DFT results

According to r²SCAN, orthorhombic CuTaS3 in Pnma, orthorhombic has an rms atomic displacement of copper per Cartesian direction at 0 K of 0.047 angstrom, an rms atomic displacement of tantalum per Cartesian direction at 0 K of 0.032 angstrom and an rms atomic displacement of sulfur per Cartesian direction at 0 K of 0.048 angstrom.
At the r²SCAN+rVV10 level, hexagonal ordered W0.5Mo0.5Se2 in P-6m2, hexagonal shows an rms atomic displacement of tungsten per Cartesian direction at 0 K of 0.027 angstrom, an rms atomic displacement of molybdenum per Cartesian direction at 0 K of 0.032 angstrom and an rms atomic displacement of selenium per Cartesian direction at 0 K of 0.037 angstrom.
According to r²SCAN+rVV10, trigonal Ca3Se2S in P-3m1, trigonal has an rms atomic displacement of calcium per Cartesian direction at 0 K of 0.051 angstrom, an rms atomic displacement of selenium per Cartesian direction at 0 K of 0.042 angstrom and an rms atomic displacement of sulfur per Cartesian direction at 0 K of 0.052 angstrom.
At the r²SCAN+U level, orthorhombic CaFeGaO4 in Cmcm, orthorhombic shows an rms atomic displacement of calcium per Cartesian direction at 0 K of 0.046 angstrom, an rms atomic displacement of iron per Cartesian direction at 0 K of 0.041 angstrom, an rms atomic displacement of gallium per Cartesian direction at 0 K of 0.039 angstrom and an rms atomic displacement of oxygen per Cartesian direction at 0 K of 0.057 angstrom.
According to r²SCAN, monoclinic ordered CuGaSe0.5S1.5 in C2, monoclinic has an rms atomic displacement of copper per Cartesian direction at 0 K of 0.052 angstrom, an rms atomic displacement of gallium per Cartesian direction at 0 K of 0.043 angstrom, an rms atomic displacement of selenium per Cartesian direction at 0 K of 0.041 angstrom and an rms atomic displacement of sulfur per Cartesian direction at 0 K of 0.049 angstrom.
At the r²SCAN+U level, In3CrO6 in R-3 shows an rms atomic displacement of indium per Cartesian direction at 0 K of 0.032 angstrom, an rms atomic displacement of chromium per Cartesian direction at 0 K of 0.035 angstrom and an rms atomic displacement of oxygen per Cartesian direction at 0 K of 0.053 angstrom.
At the r²SCAN+rVV10 level, orthorhombic CsSm2Ag3Te5 in Cmcm, orthorhombic shows an rms atomic displacement of cesium per Cartesian direction at 0 K of 0.048 angstrom, an rms atomic displacement of silver per Cartesian direction at 0 K of 0.051 angstrom, an rms atomic displacement of samarium per Cartesian direction at 0 K of 0.039 angstrom and an rms atomic displacement of tellurium per Cartesian direction at 0 K of 0.040 angstrom.
According to r²SCAN, Nb4VS8 in P63/mmc has an rms atomic displacement of niobium per Cartesian direction at 0 K of 0.033 angstrom, an rms atomic displacement of vanadium per Cartesian direction at 0 K of 0.041 angstrom and an rms atomic displacement of sulfur per Cartesian direction at 0 K of 0.045 angstrom.
At the r²SCAN+rVV10 level, CuAlGeTe4 in I-4 shows an rms atomic displacement of copper per Cartesian direction at 0 K of 0.052 angstrom, an rms atomic displacement of aluminum per Cartesian direction at 0 K of 0.055 angstrom, an rms atomic displacement of germanium per Cartesian direction at 0 K of 0.043 angstrom and an rms atomic displacement of tellurium per Cartesian direction at 0 K of 0.041 angstrom.
According to r²SCAN, tetragonal Ba3Hf2O5S2 in I4/mmm, tetragonal has an rms atomic displacement of barium per Cartesian direction at 0 K of 0.037 angstrom, an rms atomic displacement of hafnium per Cartesian direction at 0 K of 0.028 angstrom, an rms atomic displacement of oxygen per Cartesian direction at 0 K of 0.061 angstrom and an rms atomic displacement of sulfur per Cartesian direction at 0 K of 0.049 angstrom.
According to r²SCAN, tetragonal Cs2K2TeO5 in P42/mnm, tetragonal has an rms atomic displacement of cesium per Cartesian direction at 0 K of 0.048 angstrom, an rms atomic displacement of potassium per Cartesian direction at 0 K of 0.058 angstrom, an rms atomic displacement of tellurium per Cartesian direction at 0 K of 0.034 angstrom and an rms atomic displacement of oxygen per Cartesian direction at 0 K of 0.067 angstrom.
According to r²SCAN, Fe8Co in I4/mmm has an rms atomic displacement of iron per Cartesian direction at 0 K of 0.039 angstrom and an rms atomic displacement of cobalt per Cartesian direction at 0 K of 0.038 angstrom.